formula & symmetry & case & theory & remark & magnetization M [Bohr magnetons per atom] \\
\hline
PdMn2Sc3Ge3 (010) surface & Amm2, #38 & 5.6-Å-thick slab & r2SCAN & not the ground state & 1.03 \\
Pt4Co3W2 (100) surface & C2/m, #12 & 12.1-Å-thick slab & HSEsol & - & 0.45 \\
WMnBaO6 & P312, #149 & - & HSE06 & - & 0.33 \\
Cs2IrClBr5 & I4mm & - & r2SCAN & - & 0.11 \\
Cr2Rh3Zn & P4/mmm & (101) surface, 8.5 Å film & PBEsol & - & 0.93 \\
Ir12Fe2CrTa & Pmm2, #25 & - & r2SCAN & not the ground state & 0.54 \\
Ni2PtFe3 & Cmmm, #65 & - & PBEsol & - & 1.60 \\
AlAgCo2 (11-20) surface & P-6m2, #187 & 4.0-Å-thick slab & HISS & - & 0.99 \\
GaFeRuHf (110) surface & F-43m, #216 & 4.3-Å-thick slab & SOGGA & - & 0.52 \\
Pd7V (100) surface & I4/mmm, #139 & 5.8-Å-thick slab & r2SCAN+rVV10 & - & 0.10 \\
CuNi3Co3 (10-10) surface & P63/m, #176 & 11.3-Å-thick slab & mBEEF & - & 1.13 \\
MoCs2OBr5 (100) surface & I4mm, #107 & 11.2-Å-thick slab & LDA & - & 0.11 \\
PuSb2 (plutonium diantimonide) & Cmce, #64 & (110)-oriented surface, 6.5-Å-thick slab & optPBE-vdW & - & 1.66 \\
L12 Co3V (311) surface & - & 6.3-Å-thick slab & PBEsol & doubtful & 0.61 \\
TiYF6 (001) surface & Fm-3m, #225 & 8.2-Å-thick slab & r2SCAN & - & 0.12 \\
FeRuP2 & Pmc21, #26 & - & r2SCAN+rVV10 & - & 0.02 \\